Computed values

Within DFT (PBEsol), the band of the skeletal bend at CH bonded to two C (mixed with the skeletal bend at C bonded to three C; one mode per cell) at the reacting site after the step O-H* + Hf(MeCp)2Me(OMe) → O-Hf(MeCp)2(OMe)* + CH4 on OH-terminated α-Al2O3(0001) with 15.3 bridging OH nm⁻² (slab model with a cell area of 1.4 nm²) (remark: not checked against measurements; the product may have lower forms) is found to have an infrared intensity (per cell, field normal to the surface) of 1.6 km/mol. the reactant complex of the gas-phase ligand exchange Rh(MeCp)(chd) + AlH3 → RhH(chd) + AlH2(MeCp) (singlet; chd: 1,3-cyclohexadiene) was studied in PW6B95-D3(BJ)//ωB97X-D3(BJ) (remark: not checked against measurements), where its enthalpy at 298 K relative to the separated reactants equals -57.3 kJ/mol. Within r²SCAN+rVV10, the reaction O-H* + Hf(MeCp)2Me(OMe) → O-Hf(MeCp)2Me* + MeOH (Hf(MeCp)2Me(OMe) = methoxo(methyl)bis(methylcyclopentadienyl)hafnium) at a full inhibitor layer of butylphosphonic acid (bound by BuPO3H2 + OH* → PC4H10O3* + H2O; 3.3 per nm²), less one molecule per cell, on a-HfO2 with a surface OH coverage of 6.7 per nm² (1.19 nm² periodic slab model) (remark: not checked against measurements; from a constrained structure, not a true saddle; one patch of a glass that a learned potential made) is found to have a transition-state energy (relative to the separated reactants) of -0.17 eV, an activation barrier (from the adsorbed state) of 0.99 eV and a shift of the transition-state energy by the inhibitor (inhibited less uninhibited surface, each at its best site) of 0.54 eV. Within BEEF-vdW on rescaled rev-vdW-DF2 geometries, a single B-for-W substitution 5.1 Å under the terminating Si plane of tetragonal WSi2(112) (B moves off-site on relaxation) (remark: the same calculation in rev-vdW-DF2 missed its lab check on pure metals) is found to have a substitution energy (B taken from gaseous BH3 minus 3/2 H2, W returned to solid W) of 3.71 eV. Within LAK on r²SCAN geometries, a Ga atom (bonded to 5 O and 1 H; to 5 O without the defect; 1.97 Å from the defect) at interstitial H (charge -1; as H on metal; nearest metals Ga at 1.7 Å, Ga at 2.0 Å, Ga at 2.5 Å, Zn at 2.9 Å and Ga at 3.1 Å) in non-crystalline Ga-Zn oxide of metal composition Ga:Zn = 5:1 (remark: such values missed their lab check; a learned potential made the glass; usually not the lowest form at this charge) is found to have a quadrupole coupling C_Q of ⁷¹Ga of 12.8 MHz. An In atom (bonded to 6 O at 2.19 to 2.26 Å) in non-crystalline In2O3 (pristine, quenched model 3) was studied in r²SCAN with semicore states (remark: such values missed their lab check, which had only other elements; a learned potential made the glass), where its quadrupole coupling C_Q of ¹¹⁵In equals -88 MHz. an isolated neutral P–Mo atom pair (lowest unrestricted SCF solution located) was studied in scalar-relativistic r²SCAN, where its expectation value of S² (0.5 Å apart) equals 0.75, its expectation value of S² (0.6 Å apart) equals 0.76, its expectation value of S² (0.7 Å apart) equals 0.75, its expectation value of S² (0.8 Å apart) equals 0.76, its expectation value of S² (0.9 Å apart) equals 0.76 and its expectation value of S² (1 Å apart) equals 0.76. Within r²SCAN+rVV10, the etch step (*Si)3SiH + H2O2(g) → (*Si)3Si(OH) + H2O(g) (H2O2 replacing H) on Si(111), with one H on each top Si atom (1.15 nm² cell) (remark: not checked against measurements) is found to have a reaction energy (from the separated reactants to the separated products) of -4.24 eV.